Simulation summary

MnSnS4 [P2/m], spins alternating (010) planes by BEEF-vdW (remark: doubtful: it includes the strain energy of another functional's geometry) → energy relative to the FM-initialized state 39.61 meV per Mn atom
WNa2F6 [Immm, No. 71], fixed Na2UF6 cell by r2SCAN+SOC → computed Eg 0.00 eV
CaTiCl6 [R-3m] by PET-MAD-S 1.6 (machine-learned potential) → E_form -2.12 eV per atom
Sn3Co8Mn4Si [R-3m, No. 166], fixed Mn4Co8Ge3Si cell by PBEsol → computed Eg 0.00 eV
AlFeRuTi [F-43m, No. 216] by SCAN+rVV10 → net spin moment 0.22 μ_B/atom
WSiC2 [R3m], -0.8% uniaxial strain along [1-100] by r2SCAN → density of states within about 0.2 eV of the Fermi energy 0.393 states/eV per atom, mean carrier speed at the Fermi energy 3.474 10⁵ m/s, energy relative to the unstrained structure 0.933 meV/atom, uniaxial normal stress (compression negative) -3.078 GPa
Rh5Ge [C2/m], +1.5% biaxial strain in the (001) plane by MACE-MPA-0 (machine-learned potential) → atomic volume 14.4 A^3/atom
BeHg2SeTe2 [P3m1, No. 156] by PET-OMat-S (machine-learned potential) → second-order elastic constant C11 36.12 GPa, second-order elastic constant C12 45.41 GPa, second-order elastic constant C13 29.58 GPa, second-order elastic constant C33 86.38 GPa, second-order elastic constant C44 15.77 GPa